With HSE06, we obtain for near-interface oxygen vacancy in a-ZrO$_{2}$/a-SiO$_{2}$ (interface 2, depth 5.6 Å into a-SiO$_{2}$, 2 silicon neighbors) (remark: one site in one model; a metastable level; includes a wider rearrangement of the stack; not converged with the cell's size; this method missed its lab check) a transition level above valence band of amorphous ZrO2 (+2/+1) of 3.05 eV, a transition level below conduction band of amorphous ZrO2 (+2/+1) of 2.01 eV, a transition level above valence band of amorphous SiO2 (+2/+1) of 3.56 eV and a transition level below conduction band of amorphous SiO2 (+2/+1) of 3.91 eV.

Calculations on V_O + 2 F near the a-ZrO$_{2}$/a-Al$_{2}$O$_{3}$ interface (0.1 Å into the a-Al$_{2}$O$_{3}$ from interface 1) with r2SCAN (remark: one site in one model; a metastable level in HSE06; the glass itself may hold the carrier; includes a wider rearrangement of the stack; its depth differs with its charge; the same calculation in HSE06 missed its lab check) yield a transition level above valence band of amorphous ZrO2 (+1/0) of 0.17 eV.